Simulation summary

| Compound | Symmetry | System | Method | Theoretical bandgap energy [eV] | expt. |
|---|---|---|---|---|---|
| zinc blende cadmium selenide | F-43m | same cell size and shape as CdS | revPBE | 0.9 | unstrained CdSe (zincblende, F-43m): band gap = 1.7 eV (300 K) |
| Ta2O5 (tantalum pentoxide) | I4/mmm | - | HSE06@PBE | 3.5 | Ta2O5 (phase not stated): band gap = 4.0 eV (approximate) |